Simulation summary

We ran optB88-vdW//rev-vdW-DF2 on *HCOOH → *HCOO + *H on Mo(321) predosed with fluorine to 10.8 atoms nm⁻² (in-plane cell area 1.11 nm²) (remark: the same calculation in rev-vdW-DF2 missed its lab check on clean surfaces' barriers) and found that its activation barrier from the adsorbed reactant is 0.76 eV, its reverse activation barrier from the separately adsorbed products is 1.28 eV and its energy of the transition state less that on the clean surface, both relative to the gas is 1.11 eV.
We ran optB88-vdW//rev-vdW-DF2 on CH3I* → CH3* + I* on the Al-terminated D0₂₃ ZrAl3(110) surface (remark: the same calculation in rev-vdW-DF2 missed its lab check) and found that its activation barrier from the adsorbed reactant is 0.45 eV and its energy of the transition state relative to the gas-phase reactant is -0.09 eV.
When the surface dissociation step CH2N* + * → HCN* + H* on Al/Ru-terminated RuAl(110) is calculated with RPBE//rev-vdW-DF2, the activation barrier from the adsorbed reactant is 0.82 eV.
We ran RPBE//rev-vdW-DF2 on the elementary step CHCHCCHCH* + * → CHCHCCHC* + H* on Rh(100) and found that its activation barrier from the adsorbed reactant is 1.03 eV.
When the reaction HF* → F* + H* on Si-terminated ZrSi2(021) (axes c < a < b) is calculated with rev-vdW-DF2 (remark: this method missed its lab check), the activation barrier from the adsorbed reactant is 0.02 eV and the energy of the transition state relative to the gas-phase reactant is -0.43 eV.
We ran rev-vdW-DF2 on the reaction Al(N(CH3)2)* → Al* + N(CH3)2* on Al/Rh-terminated RhAl(110) precovered with 15.8 Al per nm² (in-plane cell area 1.01 nm²) (remark: this method missed its lab check on clean surfaces' barriers; the surface itself rearranges) and found that its activation barrier from the adsorbed reactant is 0.49 eV, its reverse activation barrier from the separately adsorbed products is 0.13 eV and its energy of the transition state less that on the clean surface, both relative to the gas is 0.36 eV.
When dissociation of adsorbed Ir(cyclo[CCHCHCHCH])(C2H4)2 into Ir(C2H4)2* and cyclo[CCHCHCHCH]* on Ir(100) is calculated with rev-vdW-DF2 (remark: this method missed its lab check; an adsorbate's ring lies on the surface, and has nearly left its metal), the activation barrier from the adsorbed reactant is 0.49 eV.
We ran optB88-vdW//rev-vdW-DF2 on decomposition of adsorbed Hf(NH)F4 to adsorbed HfF4 and adsorbed NH on Hf/N-terminated HfN(100) (remark: the same calculation in rev-vdW-DF2 missed its lab check) and found that its activation barrier from the adsorbed reactant is 2.34 eV.
When Al(C2H5)3I(ads) → Al(C2H5)2I(ads) + C2H5(ads) on Al/Cu-terminated θ CuAl2(101) is calculated with rev-vdW-DF2 (remark: this method missed its lab check; the surface itself rearranges; the barrier may be too low, as DFT didn't follow the whole path), the activation barrier from the adsorbed reactant is 0.50 eV.
We ran optB88-vdW//rev-vdW-DF2 on the reaction Ti(N(CH3)2)3(Cp)* → Ti(CH3NCH2)(N(CH3)2)2(Cp)* + H* on Si-terminated C54-TiSi2(111) precovered with 8.8 Si per nm² (1.82 nm² cell) (remark: the same calculation in rev-vdW-DF2 missed its lab check on clean surfaces' barriers; the barrier may be too high, as the path starts above the reactants' lowest state; the search may have missed a lower arrangement of the layer) and found that its activation barrier from the adsorbed reactant is 1.01 eV, its energy of the transition state relative to the gas-phase reactant is -0.58 eV and its energy of the transition state less that on the clean surface, both relative to the gas is -0.34 eV.
We ran optB88-vdW//rev-vdW-DF2 on the reaction Co(CH2CHCH2)(CO)3* → Co(CH2CHCH)(CO)3* + H* on Si-terminated CoSi2(111) precovered with 5.4 CH3 per nm² (in-plane cell area 1.49 nm²) (remark: the same calculation in rev-vdW-DF2 missed its lab check on clean surfaces' barriers; the surface itself rearranges) and found that its activation barrier from the adsorbed reactant is 1.49 eV.
When the reaction Mo(NH3)(PF3)5* → Mo(NH2)(PF3)5* + H* on Mo/N-terminated β-Mo2N(001) is calculated with RPBE//rev-vdW-DF2, the activation barrier from the adsorbed reactant is 0.98 eV.